1. WMo3N6 (P21/m): r2SCAN density 9.75 g/cm^3, decomposition energy (negative if stable) 144 meV/atom, cohesive energy per atom 5.75 eV atom⁻¹, density of states at the Fermi level 0.23 per eV per atom
2. CaLaNiN2 (I4mm, no. 107): PBEsol density 5.56 g/cm^3, decomposition energy (negative if stable) 65 meV/atom, density of states at the Fermi level 0.65 per eV per atom
3. Ni2TaSi (Pmn2_1, no. 31): r2SCAN density 10.82 g/cm^3, decomposition energy (negative if stable) 80 meV/atom, cohesive energy per atom 6.03 eV atom⁻¹, density of states at the Fermi level 0.62 per eV per atom
4. Li3MnC (P4/nmm): r2SCAN density 2.31 g/cm^3, decomposition energy (negative if stable) 116 meV/atom, cohesive energy per atom 3.05 eV atom⁻¹, density of states at the Fermi level 0.33 per eV per atom
5. CaIrO4 (Pbcn, no. 60): r2SCAN density 6.07 g/cm^3, decomposition energy (negative if stable) -4 meV/atom, cohesive energy per atom 5.08 eV atom⁻¹
6. NaFe4In2SbO12 (P21/c): r2SCAN+U density 5.60 g/cm^3, decomposition energy (negative if stable) 38 meV/atom
7. NaSrI3 (R-3): r2SCAN density 3.80 g/cm^3, decomposition energy (negative if stable) 13 meV/atom, cohesive energy per atom 3.08 eV atom⁻¹
8. Mo13Si2 (Pnnm, no. 58), treated as non-magnetic: r2SCAN density 9.46 g/cm^3, cohesive energy per atom 5.54 eV atom⁻¹, density of states at the Fermi level 0.75 per eV per atom
9. TaSi (Pnma, no. 62): r2SCAN density 10.79 g/cm^3, decomposition energy (negative if stable) 319 meV/atom, cohesive energy per atom 6.57 eV atom⁻¹, density of states at the Fermi level 0.52 per eV per atom
10. Ni3ZrO5 (P2_1/c, no. 14): r2SCAN+U density 6.34 g/cm^3
11. Fe5Co4Sn (R-3m, no. 166): r2SCAN density 8.68 g/cm^3, decomposition energy (negative if stable) 80 meV/atom, cohesive energy per atom 4.66 eV atom⁻¹, density of states at the Fermi level 0.27 per eV per atom
12. Al2SnAs2 (R-3m, no. 166): r2SCAN+rVV10 density 4.57 g/cm^3, decomposition energy (negative if stable) 342 meV/atom, cohesive energy per atom 3.56 eV atom⁻¹, density of states at the Fermi level 0.17 per eV per atom
13. Ca3Hf2Ge (Pm, no. 6): r2SCAN density 5.07 g/cm^3, decomposition energy (negative if stable) 53 meV/atom, cohesive energy per atom 4.12 eV atom⁻¹, density of states at the Fermi level 0.37 per eV per atom
14. ordered Sr0.5Ca0.5S (R-3m, no. 166): r2SCAN density 3.15 g/cm^3, decomposition energy (negative if stable) 13 meV/atom, cohesive energy per atom 4.90 eV atom⁻¹
15. Mg2Ti3 (I4/mmm, no. 139): r2SCAN density 3.34 g/cm^3, decomposition energy (negative if stable) 80 meV/atom, cohesive energy per atom 3.42 eV atom⁻¹, density of states at the Fermi level 0.40 per eV per atom
16. delafossite CuFeO2 (R-3m): r2SCAN+U+rVV10 density 5.54 g/cm^3, decomposition energy (negative if stable) 10 meV/atom; vs observed: density = 5.52 g/cm³ (delafossite, calculated from cell of artificial material, X-ray density)
17. TiGe2N4 (R-3, no. 148): r2SCAN density 4.57 g/cm^3, decomposition energy (negative if stable) 89 meV/atom, cohesive energy per atom 5.10 eV atom⁻¹
18. antimony telluride iodide (C2/m, no. 12): r2SCAN+rVV10 density 5.83 g/cm^3, decomposition energy (negative if stable) -27 meV/atom, cohesive energy per atom 2.51 eV atom⁻¹; vs observed: SbTeI (orthorhombic): density = 5.96 g/cm³ (X-ray density)
19. orthorhombic indium orthovanadate: r2SCAN+rVV10 density 4.77 g/cm^3, decomposition energy (negative if stable) -55 meV/atom, cohesive energy per atom 5.48 eV atom⁻¹; vs observed: InVO4 (phase not stated): density = 4.61 g/cm³ (crystalline phase)
20. CoNiGaAs (Pmn2_1, no. 31), treated as non-magnetic: r2SCAN density 8.28 g/cm^3, cohesive energy per atom 4.01 eV atom⁻¹, density of states at the Fermi level 0.387 per eV per atom
21. MgCr(CO3)2 (C2, no. 5): r2SCAN+U+rVV10 density 3.38 g/cm^3, decomposition energy (negative if stable) 76 meV/atom
22. CoGaGeO5 (Cc, no. 9): r2SCAN+U density 6.34 g/cm^3, decomposition energy (negative if stable) 55 meV/atom
23. K6PbMgSc4S12 (P2/m): HSE06 density 3.05 g/cm^3
24. NaSr5Ni5O15 (C2, no. 5): r2SCAN+U density 5.21 g/cm^3, decomposition energy (negative if stable) 33 meV/atom